RPBE gives Ta at the Σ11 (332)[1-10] symmetric tilt grain boundary in bcc Mo (one solute atom per 0.93 nm²) (remark: the same calculation in r2SCAN missed its lab check) an impurity segregation energy from substitutional solution in bulk molybdenum, energetically most favourable site (negative if bound) of -0.11 eV.